Computed values

Task: estimate the HLE17 result for MgZrNi4 (F-43m).
Answer: density of states within about 0.4 eV of the Fermi energy 0.605 states/eV per atom

Task: estimate the r2SCAN result for AlB2-type CaSi2 (P6/mmm).
Answer: density of states within about 0.4 eV of the Fermi energy 0.464 states/eV per atom, elastic stiffness coefficient c11 87.84 GPa, elastic stiffness coefficient c12 102.7 GPa, elastic stiffness coefficient c13 31.62 GPa, elastic stiffness coefficient c33 89.61 GPa and elastic stiffness coefficient c44 42.90 GPa

Q: What does LAK give for TaNbPt2Se6Te2 (P3m1) (1/1 superlattice)?
A: The density of states within about 0.4 eV of the Fermi energy is 0.326 states/eV per atom.

Task: estimate the r2SCAN result for CuCo2Sn (P4/mmm) (remark: doubtful: it relaxed to a cell whose proportions differ from the given one's by over 8%).
Answer: density of states within about 0.4 eV of the Fermi energy 0.628 states/eV per atom, spin polarisation near the Fermi level -44.81 %, modulus of rigidity (Hill average) 61.65 GPa, aggregate Young's modulus Y (VRH) 161.5 GPa, elastic stiffness coefficient c11 204.1 GPa and elastic stiffness coefficient c12 155.5 GPa

Q: What does optPBE-vdW give for AuAlZn (P4/mmm) (4/4 superlattice)?
A: The density of states within about 0.4 eV of the Fermi energy is 0.335 states/eV per atom.

Q: What does r²SCAN+rVV10 give for AlGaB2N3Sb (R3m) (2/2 superlattice) (remark: doubtful: differences from other cells or methods may come from unequal k-meshes, smearings or other settings)?
A: The density of states within about 0.4 eV of the Fermi energy is 0.104 states/eV per atom.

Q: What does HSE06 give for AgCu (Cmmm)?
A: The density of states within about 0.4 eV of the Fermi energy is 0.212 states/eV per atom.

Q: What does AM05 give for LaPt2Ga2 (P4/nmm)?
A: The density of states within about 0.4 eV of the Fermi energy is 0.662 states/eV per atom.

Task: estimate the PBEsol result for Hf2AuAl (I4/mmm).
Answer: density of states within about 0.4 eV of the Fermi energy 0.820 states/eV per atom

Task: estimate the LDA result for KRbInCuCl6 (R-3m) (2/2 superlattice).
Answer: density of states within about 0.4 eV of the Fermi energy 0.248 states/eV per atom

Q: What does HSE06 give for HfFeZn2Ag2 (P-4m2) (2/2 superlattice)?
A: The density of states within about 0.4 eV of the Fermi energy is 0.286 states/eV per atom, the spin polarisation near the Fermi level is -35.29 % and the maximum spin magnetic moment on a single atom is 3.169 μB.

Task: estimate the GAM result for Fe2Pd3Au (Cmmm).
Answer: density of states within about 0.4 eV of the Fermi energy 0.826 states/eV per atom, spin polarisation near the Fermi level -67.89 % and maximum spin magnetic moment on a single atom 3.223 μB